Simulation summary

With PET-MAD-S 1.6 (machine-learned potential), we obtain for NaLuRhSb (space group P-43m) an atomic volume of 20.8 Å³/atom. With DFT (r2SCAN), we obtain for Y2MnPt4As3 (space group #115) a calculated band gap E_g of 0.00 eV. Calculations on Zr2Sn (space group #62) with DFT (LDA) yield an atomic volume of 21.3 Å³/atom. Calculations on Tl3AsSe3 (space group R3m) (+0.75% uniaxial strain along [1-100]) with DFT-PBEsol yield a mean transverse strain ε_trans of -0.247 %. Calculations on YSc4N5 (space group #87) with PET-MAD-S 1.6 (machine-learned potential) yield a formation enthalpy of -2.14 eV/atom. With DFT-PBEsol, we obtain for MnV2Te4 (space group #8) an average DOS within approximately ±0.2 eV of the Fermi level of 0.917 states/eV per atom and a spin polarisation of the electronic states near the Fermi level of -15.81 %. Calculations on Ta2W2Ru (space group #139) with DFT (r2SCAN) yield an average DOS within approximately ±0.2 eV of the Fermi level of 0.679 states/eV per atom, a Hill-averaged shear modulus G_H of 107.3 GPa, a Hill-averaged Young's modulus of 285.1 GPa, an elastic stiffness coefficient c11 of 404.1 GPa, an elastic stiffness coefficient c12 of 246.6 GPa and an elastic stiffness coefficient c13 of 190.2 GPa. Calculations on RbAgHgTe2 (space group #119) with DFT (r2SCAN) yield an atomic volume of 32.8 Å³/atom. Calculations on gallium vanadate (space group #1) with SOGGA (remark: doubtful: it includes the strain energy of another functional's geometry) yield a formation enthalpy of -2.10 eV/atom. With DFT (LDA), we obtain for sodium selenate (space group #63) (+1.5% strain along the [010] axis, no transverse cell relaxation) a directionally averaged hole effective mass (harmonic mean) of 3.040 m_e. Calculations on Be3SeTe2 (space group #9) with HSE03 yield a calculated band gap E_g of 2.63 eV. Calculations on IrMn2Al3 (space group #123) with PBEsol+DMFT yield a largest screened d-shell local moment in the paramagnetic phase of 1.792 μ_B, a highest instantaneous on-site magnetic moment of the d electrons of 2.478 μ_B and a mass enhancement factor of 3.644. With hybrid DFT (HSE06), we obtain for MgCdZnSe3 (space group #186) an atomic volume of 26.1 Å³/atom. With TM, we obtain for Cs3SF (space group #221) (constrained to the Rb3SF lattice) a median optical transition energy E_med of 7.045 eV. Calculations on B2 IrAl (space group #221) (+3% strain along the [110] axis, no transverse cell relaxation) with DFT (LDA) yield an E(ε) − E(0) of 15.28 meV atom⁻¹ and an axial stress under uniaxial loading (tensile positive) of 11.48 GPa. With B3LYP, we obtain for H4FeO2Cl2 (space group C2/m) (+1.5% uniaxial strain along [001]) a maximum local spin moment of 3.640 μ_B. With r²SCANh+SOC, we obtain for Nb4Ir4Ga2BiSb (space group #82) (under +4.5% shear between [110] and [001]) a calculated minimum direct band gap of 1.117 eV. Calculations on KCu4S3 (space group #123) (biaxially strained by -1% in the (001) plane) with HSE03 yield an average DOS within approximately ±0.2 eV of the Fermi level of 0.382 states/eV per atom. Calculations on MnTaMoIr (space group #129) with DFT-PBEsol yield a mass per unit volume of 14.71 g/cc and a mean NN distance of 2.639 angstrom. With DFT (LDA), we obtain for PbGeBr4 (space group #10) an electron effective mass m* of 0.32 m_e. Calculations on Cr5Co3 (space group #65) with MACE-MPA-0 (machine-learned potential) yield a Hill-averaged shear modulus G_H of 75.77 GPa, a Hill-averaged Young's modulus of 200.0 GPa, a ν_H of 0.320, a speed of sound (longitudinal, polycrystalline) of 5.915 km/s, a polycrystalline transverse sound velocity of 3.045 km/s and an elastic-constant Debye temperature T_D of 455.2 K. With DFT (r2SCAN), we obtain for ZrMn2Pd9 (space group #123) a magnetic moment per atom of 0.77 μB per atom. With PBEsol+D3(BJ)-ATM, we obtain for UPd2Al3 (space group #191) (remark: not the ground state) an average DOS within approximately ±0.2 eV of the Fermi level of 1.368 states/eV per atom, a spin polarisation of the electronic states near the Fermi level of 69.38 %, a Hill-averaged shear modulus G_H of 78.16 GPa, a Hill-averaged Young's modulus of 198.6 GPa, an elastic stiffness coefficient c11 of 231.3 GPa and an elastic stiffness coefficient c12 of 96.61 GPa. Calculations on rock-salt neptunium monophosphide with AM05 yield a magnetic moment per atom of 1.74 μB per atom.